Calculated properties

r²SCAN ΔSCF run on zinc-blende CdTe [F-43m, #216], cadmium divacancy, charge -2, atom: Te with 1 Te at 2.81 Å and 2 Cd at 2.89 Å, 2.1 Å from the defect (remark: such values missed their lab check, which had only other elements; less sure, as charge may have moved towards the hole) finished: core-level Te 3d binding-energy shift (relative to the perfect crystal) = 0.04 eV, final-state (screening) part of the Te 3d shift (relative to the perfect crystal) = -0.06 eV